| Formula | Space group | Case | Theory | Specific surface energy [J m-2] |
|---|---|---|---|---|
| AlSi2C2N | P63mc | (10-10) surface | DFT-r2SCAN | 2.59 |